When CsLaIn2Br6 (R3, #146) is calculated with r2SCAN+rVV10, the hole mass (in the ab plane) is 2.2 m_e and the hole mass (along c) is 8.5 m_e.
When ZnPuF5 (C2/c, #15) is calculated with r²SCAN, the energy above hull is 97 meV/atom, the cohesive energy is 4.71 eV/atom, the density is 6.09 g/cm³ and the formation energy with spin-orbit coupling is -3.388 eV/atom.
When Zr2RhB6 (Pbam) is calculated with r²SCAN, the interband ε2 (3 eV) is 16 and the interband ε2 (5 eV) is 9.2.
When SrTcCl6 (R-3, #148) is calculated with HSE, the theoretical least direct gap is 3.13 eV.
When Pr2H2I3Br (P3m1, #156) is calculated with r2SCAN+rVV10, the electron mass (in the ab plane) is 1.4 m_e and the electron mass (along c) is 0.76 m_e.
When Y2Zn7Ga (P-4m2, #115) is calculated with r²SCAN, the resistivity times mean free path along worst axis is 14.7 ×10⁻¹⁶ Ω m².
When Pd6CuSe2 (Fmmm, #69) is calculated with r²SCAN, the plasma frequency is 3.59 eV, the rms Fermi velocity is 4.49 ×10⁵ m/s, the resistivity times mean free path is 18.2 ×10⁻¹⁶ Ω m², the lowest plasma frequency is 2.50 eV, the highest plasma frequency is 4.12 eV and the resistivity times mean free path along best axis is 14.6 ×10⁻¹⁶ Ω m².
We ran r²SCAN on SrVO2(SeO3)F (Pbca, #61) and found that its distance to the next valence band is 0.02 eV.
We ran r²SCAN on NaCuCdF6 (P-31c, #163) and found that its theoretical least direct gap is 2.39 eV.
When Ba2SnBi4 (I4/mmm) is calculated with r2SCAN+rVV10, the interband ε2 (3 eV) is 6.1 and the interband ε2 (5 eV) is 4.6.
When Y2ScRhGa3Sn2 (Amm2) is calculated with r²SCAN, the reflectance (450 nm) is 50 %, the reflectance (550 nm) is 52 %, the reflectance (633 nm) is 52 % and the reflectance (650 nm) is 52 %.
We ran r²SCAN on HfCrFeAl (F-43m, #216) and found that its cohesive energy with spin-orbit coupling is 4.65 eV/atom.
We ran r2SCAN+U on AcAlPuO6 (P312, #149) and found that its field gradient Vzz (Al) is -0.25 ×10²¹ V/m², its field gradient's asymmetry (Al) is 0.00, its quadrupole coupling size (Al) is 0.874 MHz, its highest NQR line (Al) is 0.262 MHz, its field gradient Vzz (Ac) is -28.3 ×10²¹ V/m² and its field gradient's asymmetry (Ac) is 0.00.
We ran r²SCAN on ZrNiAl3 (Pnma, #62) and found that its interband ε2 (3 eV) is 17 and its interband ε2 (5 eV) is 12.
We ran r²SCAN on Ba2Au4Ga3Bi (P-4m2) and found that its width of hyperbolic range is 0.00 eV and its mean interband ε2 from 800 to 2500 nm is 43.
We ran r²SCAN on Zr4BiAs2P (P-6m2, #187) and found that its states at the Fermi level is 0.26 per eV per atom.